| crystal | symmetry | system | functional | remark | result |
|---|---|---|---|---|---|
| gas-phase addition Mo((CH3)3CN)2Cl2 + BCl3 → Mo(BCl2NC(CH3)3)((CH3)3CN)Cl3 | - | - | ωB97X-D3(BJ) | - | entropy change of the reaction at 298 K and 1 bar -188.4 J/(mol K); reaction zero-point energy change ΔE_ZPE 7.0 kJ/mol |
| CH3O adsorbed on Rh(211) precovered with 1.7 (MeCp) per nm² | - | 1.78 nm² cell | RPBE//rev-vdW-DF2 | the same calculation in rev-vdW-DF2 missed its lab check on clean surfaces; the layer has a lower arrangement that the search missed; the clean surface's cell may differ in width | weakening of adsorption relative to the clean surface (positive if weaker) 0.13 eV |
| HfSiO4 | I41/amd | F on O's site next to P on Si's site, charge -1, spin 1/2, about C1 symmetry, nucleus: O with 1 P at 1.78 Å and 2 Hf at 2.04 to 2.08 Å, 1.78 Å from the atom with the most spin | r2SCAN on HSE06 geometries | this charge is never the stable one; in a test radical the isotropic part was over 25% off the all-electron value | a_iso(¹⁷O) -128 MHz; axial component of the ¹⁷O hyperfine tensor, (A∥ − A_iso)/2 -19.8 MHz |
| monoclinic HfO2 | P21/c | interstitial W, net spin 1 μB at charge +1 and 0 μB at charge 0 | r2SCAN meta-GGA | the spin is unsure; the host also self-traps holes; such barriers missed their lab check, and real ones can be far lower | ΔEb for hole capture, q = 0 (classical, from potential energy curves along the configuration coordinate) 2.17 eV; ΔEb for h⁺ capture (Marcus), initial charge state 0 2.49 eV |
| amorphous Ga-Zn mixed oxide with a molar Ga-to-Zn ratio of 5:1 | - | O atom (bonded to 3 Ga; 3.70 Å from the defect) at interstitial H (charge +1; as a hydroxyl; nearest metals Ga at 2.5 Å, Ga at 2.6 Å, Ga at 2.6 Å, Ga at 2.7 Å and Ga at 3.3 Å) | r2SCAN meta-GGA | not checked against measurements; a learned potential made the glass; includes a lasting rearrangement of the glass; without the cell's charged background, about 0.2 eV higher per unit of positive charge; with the core hole its sign may differ | O 1s BE shift (initial state only) vs. mean O BE of the defect-free film -0.67 eV; change in the atom's initial-state O 1s binding energy on introducing the defect -0.46 eV |
| gaseous GeH2(OH2) | - | name: aquadihydridogermanium | G0W0@ωB97X-D3(BJ)//ωB97X-D3(BJ) | - | binding energy of occupied level 1 counted down from the HOMO, degenerate levels counted once 8.5 eV; binding energy of occupied level 2 counted down from the HOMO, degenerate levels counted once 10.8 eV; binding energy of occupied level 3 counted down from the HOMO, degenerate levels counted once 13.9 eV; binding energy of occupied level 4 counted down from the HOMO, degenerate levels counted once 15.9 eV; binding energy of occupied level 5 counted down from the HOMO, degenerate levels counted once 17.6 eV |
| a shorted capacitor of polar (Pca21) ZrO2 (001) between O-ended IrO2(100) electrodes | - | 8 cation planes thick, rutile IrO2 strained to fit the film, single domain, polarization counted from cubic fluorite, polarized from bottom to top, with one O moved from the film's outermost layer into the electrode at the bottom interface, one per 80 Å², neutral cell | RPBE on r2SCAN+rVV10 geometries | the same calculation in r2SCAN+rVV10 missed its lab check; an electrode reconstructed; the film didn't stay uniform, so its phase and any polarization are only the starting ones | O transfer energy from the film into the electrode 5.49 eV |
| S vacancy with added F near the interface of amorphous SiO2 on monolayer MoS2 | - | at a depth of 1.5 Å in single-layer MoS2 from interface 1 | TASK | one site in one model; the same calculation in HSE06 missed its lab check | (+1/0) charge transition level above the VBM of monolayer MoS2 1.08 eV |